DFT results

## N diffusion along the Σ5(210)[001] symmetric tilt GB in bcc Mo
RPBE results
remark: the same calculation in r2SCAN missed its lab check
energy of the substitutional N above the most stable state of N there: 0.23 eV
energy of the interstitial N above the most stable state of N there: 0.00 eV